Calculated properties

According to r²SCAN on HSE06 geometries, a substitutional Y impurity at the Al site neighboring an Al vacancy (Y_Al–V_Al) in AlN (charge -1, spin 1, about Cs symmetry, nucleus: N with 4 Al at 1.88 to 1.89 Å, 2.89 Å from the atom with the most spin, mean of 2 alike) has an e²Qq/h (¹⁴N) of -0.08 MHz and a spin-up minus spin-down electron count in the atom's Voronoi cell of 0.033 electrons. At the DD-PBE0 on HSE06 geometries level, a substitutional N impurity at the O site neighboring a substitutional N impurity at the O site (N_O–N_O) in monoclinic ZrO2 (space group P21/c) (charge +2, spin 1, on the O site with 3 Zr at a mean 2.09 Å and the O site with 3 Zr at a mean 2.09 Å, about C1 symmetry, nucleus: N with 1 N at 1.26 Å and 2 Zr at 2.23 to 2.28 Å, part of the defect and with the most spin) (remark: the ground state is unsure; the sign means little, as η is near 1) shows an e²Qq/h (¹⁴N) of 0.59 MHz. At the r²SCAN on HSE06 geometries level, a substitutional N impurity at the O site neighboring a substitutional N impurity at the O site (N_O–N_O) in rutile GeO2 (space group P42/mnm) (charge +1, spin 1/2, about C1 symmetry, nucleus: N with 1 N at 1.44 Å and 2 Ge at 1.92 to 1.93 Å, part of the defect and with the most spin) (remark: this charge is never the stable one) shows an e²Qq/h (¹⁴N) of -4.44 MHz and a spin-up minus spin-down electron count in the atom's Voronoi cell of 0.689 electrons. At the r²SCAN on HSE06 geometries level, a substitutional Al impurity at the B site neighboring a substitutional Be impurity at the B site (Al_B–Be_B) in hexagonal BN (at the measured lattice, charge +1, spin 1, about C1 symmetry, nucleus: N with 2 B at 1.44 to 1.45 Å and 1 Be at 1.58 Å, 2.73 Å from the atom with the most spin) shows an e²Qq/h (¹⁴N) of 3.03 MHz and a spin-up minus spin-down electron count in the atom's Voronoi cell of 0.312 electrons. According to r²SCAN on HSE06 geometries, a substitutional Mn impurity at the Ga site neighboring a substitutional P impurity at the N site (Mn_Ga–P_N) in GaN (charge 0, spin 2, about C3v symmetry, nucleus: N with 4 Ga at 1.98 to 2.01 Å, 2.65 Å from the atom with the most spin) has an e²Qq/h (¹⁴N) of 0.48 MHz and a spin-up minus spin-down electron count in the atom's Voronoi cell of 0.011 electrons. According to r²SCAN on HSE06 geometries, a substitutional B impurity at the Si site neighboring a N-on-O antisite (B_Si–N_O) in Si2N2O (space group Cmc21) (charge -1, spin 1/2, about C1 symmetry, nucleus: N with 3 Si at 1.71 to 1.74 Å, 2.72 Å from the atom with the most spin) has an e²Qq/h (¹⁴N) of -2.00 MHz and a spin-up minus spin-down electron count in the atom's Voronoi cell of 0.040 electrons.